DFT results

crystal & symmetry & system & method & remark & result \\
\hline
MgScS2 & R-3m & - & DFT-r2SCAN & - & unit cell dimension a 3.639 angstrom; c 18.51 angstrom; D_calc 3.131 g cm⁻³; average nearest-neighbor distance 2.594 angstrom; minimum distance between any two atoms 2.581 angstrom \\
MoNb2Ta4 & Cmmm & - & PET-MAD-S 1.6 (machine-learned potential) & - & S-wave velocity of the polycrystalline material 2.279 km s⁻¹; θD^el 290.1 K \\
Mo2WNb & Fm-3m & - & BEEF-vdW & - & mean density of states in a window of roughly ±0.4 eV centred on EF 0.506 states/eV per atom \\
Cu4Ni2InSn & Imma & - & PET-OMat-S (machine-learned potential) & doubtful: the cell and its end members may not have kept one structure & ΔE_mix vs. P4/nmm Cu2NiSn and P4/nmm Cu2NiIn -1.821 meV atom⁻¹ \\
WCl3Br & C2/m & point defect I(Cl) (2-fold site), 2.78% I doping & GW (G₀W₀@r²SCAN) & - & theoretical largest energy gap near the Fermi level 1.298 eV; theoretical energy gap between occupied and unoccupied states 1.298 eV \\
HfTi2Al2 & P4/mbm & (100) surface, 7.4 Å film & mBEEF & doubtful: it includes the strain energy of another functional's geometry & E_surf 2.02 J m⁻² \\
InPt9Ti2 & P4/mmm & - & HSE12s & - & mean density of states in a window of roughly ±0.4 eV centred on EF 0.320 states/eV per atom \\
Al4Ni2HfY(010) surface & Amm2 & 6.1 Å thick film & DFT-PBEsol & - & work function Φ 4.19 eV \\